As4 Mo1 Ta1 W2 (Pmm2, orthorhombic), constrained to the TaW2MoP4 lattice by HSE06 hybrid DFT -> DOS within ~0.2 eV of E_F 0.372 states/eV per atom
Ag1 Cu1 Zr2 (P4mm, tetragonal) by EAM (force field) -> largest normal-mode wavenumber at the simulation cell's Brillouin-zone center 211.4 cm-1
Br1 Cl1 I1 Li3 (Cc, monoclinic) by DFT (PBEsol) -> E_form -1.62 eV per atom
Ba1 Bi2 La1 Pt2 (P-3m1, trigonal) by DFT-LDA -> DOS within ~0.2 eV of E_F 0.486 states/eV per atom
Co1 O2 Sn1 (P63/mmc, hexagonal) by LDA+SOC -> calculated band gap 0.00 eV
SrVNO2 (P4mm) by r2SCAN meta-GGA (remark: doubtful: two programs disagree under PBEsol) -> phonon thermal conductivity along the c-axis at 300 K 4.488 W m⁻¹ K⁻¹
Pt2 Sc1 Sn1 (I4/mmm, tetragonal) by TM -> DOS within ~0.2 eV of E_F 0.500 states/eV per atom, average band velocity magnitude at E_F 6.123 10⁵ m/s
Br4 Hg1 Li2 (I-42m, tetragonal), pressure: 1.5 GPa by DFT-LDA -> ⟨ε_∞⟩ 3.916, isotropically averaged refractive index n(λ → ∞) 1.979, birefringence n_∥ − n_⊥ relative to the optic axis -0.028
Ga5 In1 Sb6 (R3, rhombohedral), (0001) plane strained biaxially by +2% by HSE06 hybrid DFT -> calculated direct gap E_g,dir 0.307 eV, strain energy per atom 8.688 meV/atom, average in-plane stress (tensile positive) 2.564 GPa
C1 Si1 Sn6 (P3m1, trigonal) by r2SCAN meta-GGA -> density ρ 5.513 g cm⁻³, mean nearest-neighbour distance 2.525 Å, a-axis lattice constant 4.279 Å, lattice parameter c 14.29 Å, mean first-shell distance ⟨R⟩ for the Sn site 2.681 Å
H1 Lu1 O1 (R-3m, rhombohedral) by MACE-MPA-0 (machine-learned potential) (remark: without LO-TO splitting) -> highest optical phonon frequency at Γ 1192 cm-1
Mg2 S3 Te1 Zn2 (R3m, rhombohedral), (0001) plane strained biaxially by +1.5% by PBEsol+D3(BJ) -> calculated band gap 0.30 eV
Ca1 Se1 Te1 Y1 (R3m, rhombohedral) by PET-OMat-S (machine-learned potential) -> modulus of rigidity (Hill average) 30.03 GPa, Young's modulus E in the Hill approximation 75.63 GPa, C11 90.42 GPa, C12 26.62 GPa, C13 39.29 GPa, C33 79.61 GPa
Al6 Fe2 Hf1 Os1 Ti2 (Cm, monoclinic) by r2SCAN meta-GGA (remark: doubtful) -> hole effective mass (harmonic mean over directions) 0.735 m₀
Be4 O3 S1 (Amm2, orthorhombic), (001) plane strained biaxially by +1% by HISS -> calculated band gap 5.00 eV
F1 In1 Mo1 O4 (C2/m, monoclinic) by HSE06+BSE -> ground-state direct-exciton binding energy 2.173 eV, E_opt (first bright exciton) 3.838 eV, n at 589 nm including e–h interaction 1.823
CsAgMgTe2 (I-4m2) by B3LYP -> calculated direct gap E_g,dir 2.918 eV
B6 Hf1 Sc2 (P6/mmm, hexagonal) by HSE06 hybrid DFT (remark: without LO-TO splitting) -> highest optical phonon frequency at Γ 837 cm-1
Li2MgZn (Fm-3m) by vdW-DF-cx -> average volume per atom 16.4 Å³ per atom
Hf1 Nb1 P2 (R3m, rhombohedral) by DFT (PBEsol) -> average volume per atom 16.6 Å³ per atom
Cl3 Cs2 I1 Sn1 (I4mm, tetragonal) by DFT (PBEsol) -> C13 6.07 GPa, C33 21.72 GPa, C44 2.39 GPa, ν_H 0.324
Ag2 Cd1 Ge1 Se2 Te2 (C2, monoclinic) by MS0 -> average volume per atom 28.8 Å³ per atom
Co1 Ni3 Pd2 (P3m1, trigonal) by DFT (PBEsol) -> B_0 217 GPa
InAlSb2 (Pmm2) by DFT (PBEsol) -> average volume per atom 31.8 Å³ per atom